- cubic ZnS (F-43m) doped with Br on 3.12% of the S sites (8.0×10²⁰ cm⁻³), neutral dopants on a regular lattice, r2SCAN cell of the dopant-free crystal, SOC off: LAK on r2SCAN geometries (remark: the same calculation in HSE06 missed its lab check) calculated change in the band gap on doping (between the host-like band edges) -0.005 eV
- α-Al2O3 (R-3c), Mo on Al's site, net spin 0 μB at charge -3 and 1 μB at charge -4, in a metastable form at charge -3: r2SCAN meta-GGA (remark: a lower electronic state was found; an unsure charge correction; this method missed its lab check) transition level above valence band (-3/-4) 5.63 eV, transition level below conduction band (-3/-4) 1.52 eV
- O₃* on tmm-precovered Ru(0001) (2.9 tmm/nm²), 1.02 nm² cell, tmm: trimethylenemethane: optB88-vdW//rev-vdW-DF2 (remark: the same calculation in rev-vdW-DF2 missed its lab check on clean surfaces; the program warned about an electronic state; includes a transfer of charge that depends on the cell, and is probably overstated; an adsorbed state may be short-lived; only a state on top of the layer, and a chemisorbed one may have been missed; it may split as it lands) adsorption energy (negative if bound) -0.94 eV
- amorphous In-Ga-Zn-O (In:Ga:Zn = 1:1:4), O atom (bonded to 1 In, 1 Ga and 1 Zn; 3.87 Å from the defect) at interstitial H (charge -1; as H on metal; nearest metals Zn at 1.6 Å, Ga at 2.2 Å, Ga at 2.6 Å, Ga at 3.0 Å and Zn at 3.1 Å): LAK on r2SCAN geometries (remark: such values missed their lab check; a learned potential made the glass; usually not the lowest form at this charge; includes a lasting rearrangement of the glass) quadrupole coupling C_Q of ¹⁷O 4.08 MHz
- diamond(100)-(2×1), with one H on each dimer atom, etch step (*C)2(*CH)CH + F(g) → (*C)2(*CH)C• + HF(g) (F• taking H), 1.01 nm² cell: r2SCAN+rVV10 (remark: not checked against measurements) reaction energy (from the separated reactants to the separated products) -1.43 eV
- amorphous InGaZnO4 of low density (5.53 g/cm³), O atom (of a hydroxyl; neighbours Zn at 1.96 Å (which has 5 O), Zn at 2.11 Å (5 O), In at 2.26 Å (5 O); H at 0.974 Å; 0.97 Å from the defect) at interstitial H (charge +1; as a hydroxyl; nearest metals Zn at 2.3 Å, Zn at 2.4 Å, In at 2.5 Å, Ga at 2.7 Å and Ga at 3.4 Å), 1 eV broadening, energy scale calibrated to ZnO's measured peak: LAK with a full core hole on r2SCAN geometries (remark: not checked against measurements; a learned potential made the glass) peak cross-section of the O K-edge absorption (1st of 2 peaks) 1.79 Mb, peak cross-section of the O K-edge absorption (2nd of 2 peaks) 0.82 Mb
- amorphous In-Ga-Zn-O (In:Ga:Zn = 1:4:1), O atom (bonded to 2 In and 1 Ga; 2.80 Å from the defect) at interstitial H (charge +1; as a hydroxyl; nearest metals Ga at 2.4 Å, Ga at 2.4 Å, Ga at 2.7 Å, In at 3.1 Å and Ga at 3.1 Å): HSE06 on r2SCAN geometries (remark: such values missed their lab check; a learned potential made the glass) quadrupole coupling C_Q of ¹⁷O 5.35 MHz
- bixbyite In2O3 (Ia-3), N on O's site next to a vacancy of O, net spin 1 μB at charge +2 and 0 μB at charge +1, in a metastable form at charge +2: HSE06 hybrid DFT (remark: one charge is never the lowest (negative U); the host also self-traps holes; such barriers missed their lab check, and real ones can be far lower) classical capture barrier from the configuration-coordinate curves (hole capture at charge +1) 0.00 eV, Marcus capture barrier (hole capture at charge +1) 0.00 eV
- diffusion of the interstitial H along the coincidence interface of NiAl(110) with Si-terminated 3C-SiC(111), matched at 10:14 surface cells, rotated by 10.9°, SiC strained by 1.4% and -0.6%: r2SCAN meta-GGA (remark: this method missed its lab check; an idealized interface) segregation energy from the same defect in bulk NiAl (negative if bound) -0.64 eV
- gas-phase dissociative ionization e⁻ + BCl2(OtBu) → BCl(OtBu)⁺ + Cl + 2 e⁻: CCSD(T)//ωB97X-D3(BJ) (remark: not checked against measurements) thermochemical threshold energy at 0 K 11.14 eV
- H-terminated Si(100)-(2×1) (one H per dimer atom), etch step (*Si)SiI3 → *SiI + SiI2(g) (SiI2 leaving; once the site has reacted with 2 HI), 1.18 nm² supercell: r2SCAN+rVV10 (remark: may include the relief of strain in an etched pit) change in the cell's outward dipole (after the step, with any gaseous product gone, from the surface before the step) 0.06 e Å
- α-cristobalite SiO₂(101) slab bearing 4.9 OCH₃ per square nanometer of surface, band of the Si-O stretch of O bonded to C and Si (mixed with the O-C stretch of CH3 bonded to O; motion of the slab's own bonds; 8 modes per cell), 1.6 nm² supercell: r2SCAN+rVV10 mean length of the stretching bonds 1.619 Å, Cartesian force constant between the bond's two atoms (along the bond) 26.8 eV/Å²